Computed values

| Formula | Space group | System | Functional | Remark | Work function [eV] |
|---|---|---|---|---|---|
| tetragonal B2Fe2Gd(100) surface | #139 | 7.2 Å film | HISS | - | 4.19 |
| Hf2Rh2Au | P4/mbm | (101) surface, 10.3 Å film | optB86b-vdW | - | 3.99 |
| monoclinic AuNiZn3(010) surface | #11 | 7.3 Å film | HSE06 | - | 4.40 |
| tetragonal Cu4HfY(110) surface | #123 | 9.4 Å film | r2SCAN | - | 3.82 |
| monoclinic LaO3Ti(001) surface | #12 | 17.5 Å film | PBEsol | - | 2.55 |
| tetragonal AuCo8(001) surface | #139 | 3.5 Å film | HISS | doubtful: the run may have ended in a false, metastable or unconverged electronic or spin state | 4.06 |
| tetragonal S2V3 | #139 | 2D form, 1 layer | rVV10 | - | 4.51 |
| tetragonal GeNSc3(100) surface | #127 | 9.1 Å film | PBEsol | - | 2.59 |